## an O vacancy with added 2 H near the interface of amorphous HfO2 on amorphous In2O3, 1.0 Å into the amorphous HfO2 from interface 1
TASK results
remark: one site in one model; shallow levels aren't counted; the passivant doesn't stay bonded at the defect
most stable defect charge state with the Fermi energy at the amorphous In2O3 valence-band edge: 4 e
q(EF = E_CBM), a-In2O3: 2 e